{"compound": "α-cristobalite SiO₂(101) slab bearing 4.9 single silanols (≡Si-OH) per square nanometer of surface", "system": "band of the antisymmetric C-H stretch of CH3 bonded to N (the lower in wavenumber of 2 such; 5 modes per cell) at the reacting site after the step O-H* + HfCp(NMe2)3 → O-Hf(C5H5)(NMe2)2* + HNMe2, A_cell = 1.6 nm²", "method": "DFT-PBEsol", "remark": "not checked against measurements; the product may have lower forms; rough, from few k-points", "infrared intensity (per cell, summed over both in-plane directions) [km/mol]": 130}